First-principles data

Within r²SCAN, NbO₄Sc [Pnc2] (remark: signs depend on the cell's orientation) is found to have an electro-optic tensor element r42 of 6.29 pm/V, an electro-optic tensor element r33 of 6.07 pm/V, an electro-optic tensor element r23 of 4.71 pm/V, an electro-optic tensor element r51 of 2.52 pm/V and an electro-optic tensor element r13 of 2.21 pm/V.

Within r²SCAN, epsilon-O₅PV [Cc] (remark: signs depend on the cell's orientation) is found to have an electro-optic tensor element r33 of 10.3 pm/V, an electro-optic tensor element r11 of 8.10 pm/V, an electro-optic tensor element r51 of 3.33 pm/V, an electro-optic tensor element r42 of 2.78 pm/V, an electro-optic tensor element r31 of -2.25 pm/V and an electro-optic tensor element r62 of 1.40 pm/V.

O₁₂Pb₄TiZr₃ [Pm] was studied in r²SCAN (remark: signs depend on the cell's orientation), where its electro-optic tensor element r33 equals 15.3 pm/V, its electro-optic tensor element r62 equals -10.8 pm/V, its electro-optic tensor element r21 equals -6.76 pm/V, its electro-optic tensor element r53 equals -6.55 pm/V, its electro-optic tensor element r11 equals -5.20 pm/V and its electro-optic tensor element r42 equals 3.06 pm/V.

Within r²SCAN, GeO₅Sn₃ [P2₁] (remark: signs depend on the cell's orientation) is found to have an electro-optic tensor element r63 of 5.04 pm/V, an electro-optic tensor element r61 of 4.45 pm/V, an electro-optic tensor element r41 of 1.44 pm/V, an electro-optic tensor element r43 of 0.96 pm/V, an electro-optic tensor element r22 of 0.94 pm/V and an electro-optic tensor element r52 of -0.86 pm/V.

Li2BaSiO4 [P63cm] was studied in r²SCAN (remark: signs depend on the cell's orientation), where its electro-optic tensor element r33 equals 1.30 pm/V, its electro-optic tensor element r51 equals -0.97 pm/V and its electro-optic tensor element r13 equals -0.93 pm/V.

Ba5Sc6O14 [Cmc21] was studied in r²SCAN (remark: signs depend on the cell's orientation), where its electro-optic tensor element r42 equals 2.08 pm/V, its electro-optic tensor element r13 equals -1.40 pm/V, its electro-optic tensor element r51 equals -0.88 pm/V, its electro-optic tensor element r23 equals 0.80 pm/V and its electro-optic tensor element r33 equals -0.40 pm/V.

Within r²SCAN, BaP₂Si₂ [P4₂mc] (remark: signs depend on the cell's orientation) is found to have an electro-optic tensor element r33 of -2.99 pm/V, an electro-optic tensor element r51 of -0.50 pm/V and an electro-optic tensor element r13 of -0.35 pm/V.

Within r²SCAN, P₁₀Si₇Sr [P1] (remark: signs depend on the cell's orientation) is found to have an electro-optic tensor element r52 of 0.75 pm/V, an electro-optic tensor element r41 of 0.53 pm/V, an electro-optic tensor element r53 of -0.40 pm/V, an electro-optic tensor element r31 of 0.40 pm/V, an electro-optic tensor element r21 of -0.33 pm/V and an electro-optic tensor element r61 of 0.17 pm/V.

In₂S₈Zn₅ [I4̄m2] was studied in r²SCAN (remark: signs depend on the cell's orientation), where its electro-optic tensor element r13 equals -3.30 pm/V and its electro-optic tensor element r51 equals -2.83 pm/V.

Within r²SCAN and r²SCAN+rVV10, GeI₂ [P6₃mc] (remark: signs depend on the cell's orientation) is found to have an electro-optic tensor element r51 of 1.23 pm/V, an electro-optic tensor element r33 of 0.88 pm/V and an electro-optic tensor element r13 of 0.15 pm/V.

Within r²SCAN and r²SCAN+rVV10, CuAlP2S6 [R3] (remark: signs depend on the cell's orientation) is found to have an electro-optic tensor element r33 of 1.73 pm/V, an electro-optic tensor element r22 of 0.38 pm/V, an electro-optic tensor element r11 of -0.21 pm/V, an electro-optic tensor element r51 of -0.14 pm/V, an electro-optic tensor element r13 of -0.13 pm/V and an electro-optic tensor element r41 of -0.02 pm/V.

Within r²SCAN and r²SCAN+rVV10, ZnIn2Te2Se2 [C2] (remark: signs depend on the cell's orientation) is found to have an electro-optic tensor element r12 of -6.70 pm/V, an electro-optic tensor element r61 of -5.30 pm/V, an electro-optic tensor element r43 of 4.18 pm/V, an electro-optic tensor element r32 of 3.76 pm/V, an electro-optic tensor element r22 of -0.70 pm/V and an electro-optic tensor element r41 of 0.56 pm/V.

Within r²SCAN, GeO₂ [Cc] (remark: signs depend on the cell's orientation) is found to have an electro-optic tensor element r51 of -0.42 pm/V, an electro-optic tensor element r13 of -0.15 pm/V, an electro-optic tensor element r33 of -0.11 pm/V and an electro-optic tensor element r62 of 0.09 pm/V.

Within r²SCAN, Nd₄O₄Se₃ [Amm2] (remark: signs depend on the cell's orientation) is found to have an electro-optic tensor element r51 of 7.19 pm/V, an electro-optic tensor element r13 of 6.78 pm/V, an electro-optic tensor element r33 of 1.10 pm/V, an electro-optic tensor element r42 of 0.09 pm/V and an electro-optic tensor element r23 of -0.06 pm/V.

Within r²SCAN, O₄SnZr [I4̄m2] (remark: signs depend on the cell's orientation) is found to have an electro-optic tensor element r51 of 3.25 pm/V and an electro-optic tensor element r13 of 1.90 pm/V.

BaGe₃O₉Sn [P6̄c2] was studied in r²SCAN (remark: signs depend on the cell's orientation), where its electro-optic tensor element r22 equals -0.80 pm/V.

AlGa₃N₄ [Cm] was studied in r²SCAN (remark: signs depend on the cell's orientation), where its electro-optic tensor element r53 equals 0.21 pm/V, its electro-optic tensor element r23 equals -0.09 pm/V, its electro-optic tensor element r42 equals 0.05 pm/V and its electro-optic tensor element r31 equals -0.01 pm/V.

BF₆InSr [P1] was studied in r²SCAN and r²SCAN+rVV10 (remark: signs depend on the cell's orientation), where its electro-optic tensor element r51 equals 0.86 pm/V, its electro-optic tensor element r22 equals -0.65 pm/V, its electro-optic tensor element r41 equals -0.63 pm/V, its electro-optic tensor element r32 equals -0.53 pm/V, its electro-optic tensor element r62 equals 0.44 pm/V and its electro-optic tensor element r33 equals -0.42 pm/V.

Within r²SCAN, AsPSnZn [Cc] (remark: signs depend on the cell's orientation) is found to have an electro-optic tensor element r23 of -3.16 pm/V, an electro-optic tensor element r13 of 3.05 pm/V, an electro-optic tensor element r42 of -3.04 pm/V, an electro-optic tensor element r51 of 2.96 pm/V, an electro-optic tensor element r11 of -0.72 pm/V and an electro-optic tensor element r33 of -0.14 pm/V.

Within r²SCAN and r²SCAN+rVV10, OSe₃Te [P1] (remark: signs depend on the cell's orientation) is found to have an electro-optic tensor element r41 of -1.00 pm/V, an electro-optic tensor element r12 of 0.99 pm/V, an electro-optic tensor element r63 of -0.49 pm/V, an electro-optic tensor element r53 of -0.48 pm/V, an electro-optic tensor element r31 of -0.36 pm/V and an electro-optic tensor element r61 of 0.01 pm/V.

Ga₂O₄Pb [Ama2] was studied in r²SCAN (remark: signs depend on the cell's orientation), where its electro-optic tensor element r51 equals -2.95 pm/V, its electro-optic tensor element r33 equals -1.42 pm/V, its electro-optic tensor element r42 equals 0.83 pm/V, its electro-optic tensor element r13 equals -0.50 pm/V and its electro-optic tensor element r23 equals 0.14 pm/V.

CaMo₂O₈Sr [I4̄m2] was studied in r²SCAN (remark: signs depend on the cell's orientation), where its electro-optic tensor element r13 equals 1.14 pm/V and its electro-optic tensor element r51 equals 0.46 pm/V.

Bi₂MgO₆Sn [R3] was studied in r²SCAN (remark: signs depend on the cell's orientation), where its electro-optic tensor element r51 equals 11.5 pm/V, its electro-optic tensor element r13 equals 10.6 pm/V, its electro-optic tensor element r33 equals 9.64 pm/V, its electro-optic tensor element r22 equals 5.67 pm/V, its electro-optic tensor element r11 equals 2.92 pm/V and its electro-optic tensor element r41 equals 2.23 pm/V.

Within r²SCAN and r²SCAN+rVV10, AsCaMgPSr [Cmc2₁] (remark: signs depend on the cell's orientation) is found to have an electro-optic tensor element r33 of 1.75 pm/V, an electro-optic tensor element r23 of -1.57 pm/V, an electro-optic tensor element r42 of -1.17 pm/V, an electro-optic tensor element r13 of -0.52 pm/V and an electro-optic tensor element r51 of 0.37 pm/V.